Crystal	Space group	Case	Theory	Remark	Largest spin moment on one atom [μB]
cubic LaCrF6 (001)	Fm-3m	4.2 Å slab	PBEsol+U	-	2.796
Cu3O2F2	P21/c	(010) surface, 12.0 Å film	MS-B86bl	-	0.690
TaNb2MoS8	P-6m2	-	HSE12s	-	0.600
InCr4NiSe8	I-4m2	-	hybrid DFT (HSE06)	doubtful	3.132
orthorhombic SrCuMnSe3 (110)	Cmcm	7.5 Å slab	hybrid DFT (HSE06)	-	4.333
tetragonal FePdNi (100)	I4mm	6.5 Å slab	DFT-PBEsol	doubtful: the result may have an error that comes from the set-up or the analysis	3.034
triclinic AuCoF6	P-1	2D form, 1-layer-thick film	HSE12	-	3.270
triclinic BaVSn2F8 (010)	P-1	16.5 Å slab	r2SCAN+D3(BJ)-ATM	-	2.405
orthorhombic Mg2MnGaN4 (110)	Pmn21	8.5 Å slab	HISS	-	1.976
monoclinic Ca2CuF8	C2/m	-	hybrid DFT (HSE06)	-	0.567
hexagonal La3CrAlS7	P63	-	DFT (r2SCAN)	-	3.549
orthorhombic Fe2GeO5 (001)	Cmcm	14.2 Å slab	HSE12	-	4.169